{"compound": "surface reaction CH3CH2C(O)CHCHCHCH_ads → CH3CH2C(O)CHCHCCH_ads + H_ads on single-crystal Mo(110)", "method": "rev-vdW-DF2", "remark": "this method missed its lab check", "E_TS − E_IS, with the adsorbed reactant as initial state [eV]": 0.34}
{"compound": "surface reaction C2H5(a) → C2H4(a) + H(a) on the Al termination of θ-CuAl2(001) in the presence of preadsorbed N (10.9 atoms per nm²)", "system": "1.46 nm² cell", "method": "optB88-vdW//rev-vdW-DF2", "remark": "the same calculation in rev-vdW-DF2 missed its lab check on clean surfaces' barriers; the surface itself rearranges; may include a further rebuilding of the surface", "E_TS − E_IS, with the adsorbed reactant as initial state [eV]": 1.42, "transition-state energy relative to the separately adsorbed products [eV]": 0.52, "coverage-induced shift of the transition-state energy from its clean-surface value, both relative to the gas phase [eV]": 0.35}